DFT results

Within r²SCAN, Tl4CaO3 (No. 166) is found to have a shear modulus μ of 14 GPa and an E-modulus of 36 GPa.

(H3O)NO3 (No. 33) was studied in r²SCAN+rVV10, where its shear modulus μ equals 10 GPa and its E-modulus equals 25 GPa.